compound	case	theory	remark	¹⁷O quadrupolar coupling constant C_Q [MHz]
a-InGaZnO (In:Ga:Zn = 1:1:4)	O atom (bonded to 1 Ga and 3 Zn; 3.61 Å from the defect) at interstitial H (charge +1; as a hydroxyl; nearest metals In at 2.5 Å, Zn at 2.5 Å, Zn at 2.5 Å, Zn at 2.7 Å and In at 2.8 Å)	HSE06 on r²SCAN geometries	such values missed their lab check; a learned potential made the glass; includes a lasting rearrangement of the glass	-4.50